DFT results

amorphous InGaZnO4, O atom (bonded to 3 In and 1 Ga; 3.80 Å from the defect) at an O vacancy (charge 0; the missing O was bonded to 1 In, 1 Ga and 1 Zn; nearest metals Ga at 1.8 Å, In at 2.1 Å, Zn at 2.4 Å, Ga at 2.8 Å and Ga at 3.2 Å)
functional: HSE06 on r2SCAN geometries
remark: such values missed their lab check; a learned potential made the glass; it may ionize in a larger cell
electric quadrupole coupling constant C_Q of the O-17 nucleus: 2.09 MHz